PBEsol predicts that In2GaAs2Sb (P-3m1) has a bulk modulus B_0 of 67 GPa. PBEsol predicts that Na3LuI6 (R3) has a stiffness matrix element C13 of 11.91 GPa, a stiffness matrix element C33 of 22.57 GPa, a stiffness matrix element C44 of 7.14 GPa, a Hill-averaged Poisson ratio of 0.329, an isotropic aggregate V_P of 2.265 km s⁻¹ and a shear sound speed (polycrystalline) of 1.142 km s⁻¹. rVV10 predicts that HfSe3 (P21/m) (+1.5% [100]/[010] shear strain) has an E_strain of 0.457 meV per atom and a τ of 0.392 GPa. AM05 predicts that IrAl2 (P-62m) has an average volume per atom of 14 Å³/atom. r2SCAN+D3(BJ) predicts that AsP3O4F4 (P1) (remark: doubtful: it relaxed to a cell whose proportions differ from the given one's by over 8%) has a static relative permittivity of 5. PBEsol gives Mg2ZrO4 (Imma) (remark: without LO-TO splitting) a highest-frequency Γ mode without LO–TO splitting of 659 1/cm. LDA predicts that Hf4PtPd (P4/mmm) (remark: without LO-TO splitting) has a highest-frequency Γ mode without LO–TO splitting of 177 1/cm. BEEF-vdW gives FeTaCSe2 (P3m1) a heat of formation of -0.4 eV/atom.